Task: estimate the r2SCAN result for the (001) surface of Ti3In [Pmmn] (10.5 Å film).
Answer: E_vac − EF 4.08 eV

Task: estimate the r²SCAN+rVV10 result for the (110) surface of tetragonal Ag3CuAl3 [I4mm] (4.2-Å-thick slab).
Answer: E_vac − EF 4.33 eV

Q: What does SOGGA give for the (100) surface of Sc3CAs [Cmcm] (3.5 Å film)?
A: The E_vac − EF is 2.89 eV.

Q: What does PBEsol give for the (010) surface of PdZn5 [Cmmm] (11.5 Å film)?
A: The E_vac − EF is 4.49 eV.

Task: estimate the HISS result for a (010)-oriented film of AlCu (about 8 Å thick, orientation given in the ordered crystal's axes, with indium in place of the outermost aluminum).
Answer: E_vac − EF 4.35 eV

Q: What does PBEsol give for the (100) surface of tetragonal MgRh2Ni [I-4m2] (7.5-Å-thick slab)?
A: The E_vac − EF is 4.48 eV.

Q: What does r2SCAN give for the (010) surface of orthorhombic WSi2C3 [Imm2] (14.3-Å-thick slab)?
A: The E_vac − EF is 5.32 eV.

Task: estimate the r2SCAN result for a (100)-oriented film of TaGeSb (about 7 Å thick, orientation given in the ordered crystal's axes, with zirconium in place of the outermost tantalum).
Answer: E_vac − EF 3.87 eV